First-principles data

crystal & symmetry & theory & shear modulus (Hill average) [GPa] & Young's modulus (Hill average) [GPa] & elastic constant C11 [GPa] & elastic constant C12 [GPa] & elastic constant C13 [GPa] \\
\hline
rubidium magnesium silver telluride RbMgAgTe2 & I-4m2, #119 & DFT (LDA) & 12.48 & 32.60 & 60.67 & 11.75 & 16.23 \\